| Compound | Symmetry | Case | Functional | Remark | Result |
|---|---|---|---|---|---|
| In2GaTe3 | I4/mmm | - | SCAN+rVV10 | - | calculated band gap 0.00 eV |
| AlB2 | P6/mmm | (10-11) surface, 18.3 Å film | PBEsol | - | work function 4.41 eV |
| AcTlSe2 | R-3m | (11-20)-oriented surface, 6.8 Å thick film | r²SCAN | - | ionization potential 4.01 eV |
| Zr2WSi2 | P4/mbm | neutral W monovacancy, 30-atom simulation cell, with respect to the elemental phases | HSE06 | doubtful: it includes the strain energy of another functional's geometry | formation energy 2.25 eV |